According to RPBE + harmonic transition-state theory on rescaled r2SCAN geometries and vibrations, S migration by the interstitial mechanism in Ti2N [P42/mnm] (at rest S takes a site of N and pushes that atom out, in the fastest direction, along [001], under 1 bar each of H2S and H2, as if the solution stayed dilute and no compound formed) (remark: not checked against measurements; the lowest interstitial has a host atom off its site, which may take a high barrier to reach; in the undisturbed crystal it would dissolve less, bind to vacancies more strongly and perhaps move faster; one saddle of the network is mostly a move of host atoms, with an assumed prefactor; reaching this path from the most stable site may cost more) has a common logarithm of the permeability coefficient in atoms per metre per second at 100 °C of 4.1, a common logarithm of the permeability coefficient in atoms per metre per second at 400 °C of 10.8 and a common logarithm of the permeability coefficient in atoms per metre per second at 800 °C of 14.0.

At the r2SCAN-D4/SMD//B3LYP-D4 with 12 explicit outer waters level, the [Cu(C6H15NO3)(H2O)]²⁺ + e⁻ ⇌ [Cu(C6H15NO3)(H2O)]⁺ couple (aq) (ligand, in any protonation state: triethanolamine) (remark: the method's mean absolute error on like measurements is 0.30 V) shows a standard electrode potential vs SHE of -0.28 V.

At the HSE06 ΔSCF on r2SCAN+rVV10 geometries level, a surface In atom (bonded to 5 O; 1.5 Å below the adsorbate-free surface's top heavy atom) beside the adsorbed product of the step O-InMe2* + H2O → O-InMe(OH)* + CH4 (earlier: InMe3 binds at O-H and loses Me as CH4) on bixbyite-phase In2O3(111) after hydroxylation, with 3.4 OH/nm² in bridging positions (θ = 0.56 nm⁻²) (remark: its lab check passed, but had no case like this; the product may have lower forms) shows an In 3d5/2 core-level shift with respect to the substrate line of 0.55 eV.

At the HSE06 (partly with r2SCAN force constants) + T-matrix and Boltzmann transport level, an interstitial Cu atom in cubic diamond (carbon) (charge state -2, 1 unpaired electron, free-carrier scattering neglected, defect concentration 1 × 10²⁰ cm⁻³) (remark: the same calculation in r2SCAN missed its lab check on dopants that give free carriers; leaves out scattering by the defect's spin or reorientation; from a small supercell, whose images affect the defect strongly) shows a κ_L at 200 K of 586 W m-1 K-1, a κ_L at 400 K of 338 W m-1 K-1 and a κ_L at 600 K of 318 W m-1 K-1.

At the DD-r2SCAN + one-dimensional multiphonon theory with HSE06 coupling level, a Zn–Li defect pair (Zn_Ga–Li_Ga) in hexagonal gallium nitride (spin state with total moment 1 μB for defect charge -2 and 0 μB for defect charge -3) (remark: the pair isn't bound at some charges; from an extrapolated curve; other routes probably dominate; such values missed their lab check badly, and real capture can be far faster) shows a direct MPE hole capture cross section at 300 K (initial charge -3) of 1.4e-21 cm².

At the GGA-PBEsol level, the In solute atom at the (110) surface of cubic W (tungsten) [No. 229] (surface: vicinal (5 4 -1), unreconstructed, step direction: [1-11], terrace width: 11.6 Å, coverage: 1 In per 8.2 Å of step, site: step-attached adatom) shows a height relative to the unrelaxed step edge of 0.09 Å, an in-plane offset Δx from the unrelaxed step edge in the step-down direction of 2.59 Å and a shortest indium-tungsten distance of 2.85 Å.

At the harmonic transition-state theory on rev-vdW-DF2 level, NiCl2* dissociation into NiCl* and Cl* on Si-terminated NiSi2(111) with 6.1 preadsorbed I atoms per nm² (cell cross-section 1.15 nm^2) (remark: this method missed its lab check on clean surfaces' barriers; any barrier to entering the layer is left out; further bonds break past the saddle) shows a log10(reaction probability per collision from the gas) at 300 °C, site blocking by the layer ignored of 0.0.

At the binary-encounter-Bethe (BEB) theory on G0W0 levels//ωB97X-D3(BJ) level, gaseous Ga(allyl) (name: (allyl)gallium) (remark: not checked against measurements) shows a k_iz (Maxwellian, T_e = 2 eV) of 8e-16 m³/s, a k_iz (Maxwellian, T_e = 3 eV) of 4.6e-15 m³/s, a k_iz (Maxwellian, T_e = 5 eV) of 2.3e-14 m³/s and a k_iz (Maxwellian, T_e = 10 eV) of 9.8e-14 m³/s.

According to HSE, Ru on Zn's site in wurtzite ZnO [P63mc] (net spin 0 μB at charge +2 and 1 μB at charge +1, in a metastable form at charge +1) (remark: a lower electronic state was found; from an extrapolated curve; such values missed their lab check) has a ΔE_rel at q = +1, initial geometry q = +2 of 1.13 eV and a dimensionless Huang–Rhys coupling constant S for the defect relaxing in charge state +1 from its charge +2 geometry of 31.

At the r2SCAN-D4/SMD//B3LYP-D4 with no outer waters level, the aqueous conversion of [Pb(HSO4)(H2O)5]⁺ (roughly octahedral, singlet, ligand bound by 1 sulfuryl O, protonated at sulfuryl O) to [Pb(HSO4)(H2O)4]⁺ (square pyramidal, singlet, ligand bound by 1 sulfuryl O, protonated at sulfuryl O) (balanced by liquid water; ligand, in any protonation state: sulfate) (remark: not checked against measurements) shows a standard Gibbs free energy change at 25 °C of -11.4 kJ mol⁻¹.

According to r2SCAN on HSE06 geometries, a N–C defect pair (N_Ge–C_Ge) in germanium-I (at the measured lattice, charge -2, spin 1/2, about C1 symmetry, nucleus: Ge with 3 Ge at 2.49 to 2.53 Å, with the most spin) (remark: probably depends on the cell's size) has a spin density integrated over the atom's Voronoi cell of 0.179 electrons.

At the HSE level, a Cr–Au defect pair (Cr_i–Au_Si) in diamond cubic silicon [No. 227] (charge +1, spin 1, about C3v symmetry, nucleus: Si with 3 Si at 2.35 to 2.40 Å, 1 Au at 2.49 Å and 1 Cr at 2.72 Å, 2.72 Å from the atom with the most spin, mean of 3 alike) (remark: may be spin-contaminated; the isotropic part lacks core polarization) shows a smallest-magnitude principal value of the ²⁹Si hyperfine tensor of 44.9 MHz, a ²⁹Si hyperfine parameter A_2 (principal values ordered by magnitude) of 47.0 MHz and a ²⁹Si principal hyperfine coupling constant of largest magnitude of 83.9 MHz.

According to PBEsol ΔSCF on r2SCAN+rVV10 geometries, a Ru atom (bonded to 6 C, and to 2 Ru and 2 Al of the surface) of intact adsorbed RuCp2 on clean RuAl(110) surface (θ = 1.00 nm⁻²) (remark: its lab check passed, but had no case like this; partly dissociated, with a bond stretched by over 18%; its calibration, in a metal, may not carry over; at best metastable, as a reacted form is lower; less sure for a transition metal in a compound) has a Ru 3d5/2 BE (vs. E_F, one-point calibration to experiment) of 279.64 eV.

According to RPBE, an As DB (AsGaIn back-bonded) near Al2O3/In0.5Ga0.5As(001) with As termination (1.4 Å into the In0.5Ga0.5As from interface 2, the lower As-terminated (001) face of In0.5Ga0.5As against Al2O3, total charge 0, reaction: As-H + H2O → As-OH + H2) (remark: one path at one site in one model; an end point may not be fully relaxed; may include a change elsewhere in the stack; not checked against measurements) has a relative energy of the final state (zero = neutral passivated site alone + H2O gas) of 0.98 eV.

At the HSE06 on r2SCAN geometries level, a Ga atom (bonded to 5 O; 3.19 Å from the defect) at interstitial H (charge -1; as H on metal; nearest metals Ga at 1.6 Å, Ga at 2.5 Å, Ga at 3.0 Å, Ga at 3.2 Å and Ga at 3.3 Å) in Ga2O3 in the amorphous phase (remark: such values missed their lab check; a learned potential made the glass; usually not the lowest form at this charge; includes a lasting rearrangement of the glass) shows a ⁷¹Ga NMR quadrupolar coupling parameter C_Q of 16.9 MHz.

According to DD-RSH-CAM, a K-for-Zn substitution in rhombohedral ZnInGaO4 (indium gallium zinc oxide) [No. 160] (remark: the carriers may be the host's own; a charge may not be stable; the host's gap may be too wide; this method missed its lab check) has a (+1/0) donor level above the valence band of 1.75 eV and a (+1/0) donor level below the conduction band of 2.74 eV.